DFT results

With GLLB-SC, we obtain for InGaO3 in No. 148 a CBM effective mass of 0.25 mₑ.